First-principles data

compound  symmetry  case  theory  remark  result
HfGeSi2O8  Immm, no. 71  neutral antisite Si on the Hf sublattice (Si_Hf), pure-element reservoirs, 48-atom supercell  PBEsol  -  E_f 1.5 eV
Au3SbBi2  Cmcm  (100) surface, 6.8 Å film  r2SCAN  doubtful  DOS near E_F (about ±0.2 eV) 0.414 states/eV per atom